Computed values

According to r²SCAN, an interstitial C atom at the asymmetric 53° (12 -10 -2 3)/(-4 -6 10 13) GB in hcp Ru (site at rank 3 of 123 in descending stability according to a machine-learned interatomic potential, solute atoms per area 0.77 nm⁻²) (remark: not checked against measurements) has a binding energy relative to the solute's most stable bulk Ru site, negative when bound of -1.38 eV.